Simulation summary

Sc3Co2Si3 [Cmcm], at 5 GPa | PBEsol | V/N 15 Å³/atom
Fe2Ga [Cmmm] | PET-OMat-S (machine-learned potential) | V/N 13 Å³/atom
Sc2InAlN4 [#47], +0.75% isotropic strain within the (001) plane | PBE | V/N 11 Å³/atom
PdPtNi2 [#166] | PBE | V/N 13 Å³/atom